Computed values

With r2SCAN shifted to the HSE06 gap, we obtain for LiAcNpO5 (C2/c, no. 15) an absorption threshold for vertical transitions at α = 1 μm⁻¹ of 4.31 eV, a calculated absorption onset relative to the band gap of 0.45 eV, an absorption threshold for vertical transitions at α = 10 μm⁻¹ of 5.02 eV, an absorption coefficient at 589 nm from direct transitions of 0.00 per μm and a theoretical maximum power conversion efficiency of a 0.5 μm thick solar cell from direct absorption of 0.0 %.
With r2SCAN shifted to the HSE06 gap, we obtain for cesium metaphosphate (CsPO3) (P2_1/c, no. 14) an absorption threshold for vertical transitions at α = 1 μm⁻¹ of 7.74 eV, a calculated absorption onset relative to the band gap of 0.62 eV, an absorption threshold for vertical transitions at α = 10 μm⁻¹ of 8.81 eV, an absorption coefficient at 589 nm from direct transitions of 0.00 per μm and a theoretical maximum power conversion efficiency of a 0.5 μm thick solar cell from direct absorption of 0.0 %.
With r2SCAN shifted to the HSE06 gap, we obtain for CaGaAlS4 (Cmcm, no. 63) an absorption threshold for vertical transitions at α = 1 μm⁻¹ of 3.63 eV, a calculated absorption onset relative to the band gap of 0.83 eV, an absorption threshold for vertical transitions at α = 10 μm⁻¹ of 4.69 eV, an absorption coefficient at 589 nm from direct transitions of 0.00 per μm and a theoretical maximum power conversion efficiency of a 0.5 μm thick solar cell from direct absorption of 1.1 %.
With r2SCAN+rVV10 shifted to the HSE06 gap, we obtain for C13H14O3S (P-1, no. 2) an absorption threshold for vertical transitions at α = 1 μm⁻¹ of 4.29 eV, a calculated absorption onset relative to the band gap of 0.05 eV, an absorption threshold for vertical transitions at α = 10 μm⁻¹ of 4.39 eV, an absorption coefficient at 589 nm from direct transitions of 0.00 per μm and a theoretical maximum power conversion efficiency of a 0.5 μm thick solar cell from direct absorption of 0.0 %.
Calculations on double perovskite NiMnIn2O6 with r2SCAN+U shifted to the HSE06 gap yield an absorption threshold for vertical transitions at α = 1 μm⁻¹ of 3.02 eV, a calculated absorption onset relative to the band gap of 0.28 eV, an absorption threshold for vertical transitions at α = 10 μm⁻¹ of 3.23 eV, an absorption coefficient at 589 nm from direct transitions of 0.00 per μm and a theoretical maximum power conversion efficiency of a 0.5 μm thick solar cell from direct absorption of 4.3 %.
Calculations on BaLa4Cr4TiO15 (Cmmm, no. 65) with r2SCAN+U shifted to the HSE06 gap yield an absorption threshold for vertical transitions at α = 1 μm⁻¹ of 3.48 eV, a calculated absorption onset relative to the band gap of 0.19 eV, an absorption threshold for vertical transitions at α = 10 μm⁻¹ of 3.95 eV, an absorption coefficient at 589 nm from direct transitions of 0.00 per μm and a theoretical maximum power conversion efficiency of a 0.5 μm thick solar cell from direct absorption of 1.6 %.
With r2SCAN shifted to the HSE06 gap, we obtain for NaCuCd2F8 (Cmmm, no. 65) an absorption threshold for vertical transitions at α = 1 μm⁻¹ of 3.38 eV, a calculated absorption onset relative to the band gap of 0.13 eV, an absorption threshold for vertical transitions at α = 10 μm⁻¹ of 3.49 eV, an absorption coefficient at 589 nm from direct transitions of 0.00 per μm and a theoretical maximum power conversion efficiency of a 0.5 μm thick solar cell from direct absorption of 1.9 %.
With r2SCAN shifted to the HSE06 gap, we obtain for Tl3Ba2PaO6 (C2/m, no. 12) an absorption threshold for vertical transitions at α = 1 μm⁻¹ of 3.07 eV, a calculated absorption onset relative to the band gap of 0.21 eV, an absorption threshold for vertical transitions at α = 10 μm⁻¹ of 3.30 eV, an absorption coefficient at 589 nm from direct transitions of 0.00 per μm and a theoretical maximum power conversion efficiency of a 0.5 μm thick solar cell from direct absorption of 3.5 %.
Calculations on Na3In(PO4)2 (C2/m) with r2SCAN shifted to the HSE06 gap yield an absorption threshold for vertical transitions at α = 1 μm⁻¹ of 6.44 eV, a calculated absorption onset relative to the band gap of 1.07 eV, an absorption threshold for vertical transitions at α = 10 μm⁻¹ of 7.12 eV, an absorption coefficient at 589 nm from direct transitions of 0.00 per μm and a theoretical maximum power conversion efficiency of a 0.5 μm thick solar cell from direct absorption of 0.0 %.
Calculations on Mg2MnF6 (P-31m, no. 162) with r2SCAN+U shifted to the HSE06 gap yield an absorption threshold for vertical transitions at α = 1 μm⁻¹ of 7.29 eV, a calculated absorption onset relative to the band gap of 1.11 eV, an absorption threshold for vertical transitions at α = 10 μm⁻¹ of 9.30 eV, an absorption coefficient at 589 nm from direct transitions of 0.00 per μm and a theoretical maximum power conversion efficiency of a 0.5 μm thick solar cell from direct absorption of 0.0 %.
With r2SCAN shifted to the HSE06 gap, we obtain for Rb2YAcO4 (P2/m, no. 10) an absorption threshold for vertical transitions at α = 1 μm⁻¹ of 4.74 eV, a calculated absorption onset relative to the band gap of 0.59 eV, an absorption threshold for vertical transitions at α = 10 μm⁻¹ of 5.47 eV, an absorption coefficient at 589 nm from direct transitions of 0.00 per μm and a theoretical maximum power conversion efficiency of a 0.5 μm thick solar cell from direct absorption of 0.0 %.
With r2SCAN shifted to the HSE06 gap, we obtain for RbAcSiO4 (P21/m) an absorption threshold for vertical transitions at α = 1 μm⁻¹ of 6.27 eV, a calculated absorption onset relative to the band gap of 0.51 eV, an absorption threshold for vertical transitions at α = 10 μm⁻¹ of 7.23 eV, an absorption coefficient at 589 nm from direct transitions of 0.00 per μm and a theoretical maximum power conversion efficiency of a 0.5 μm thick solar cell from direct absorption of 0.0 %.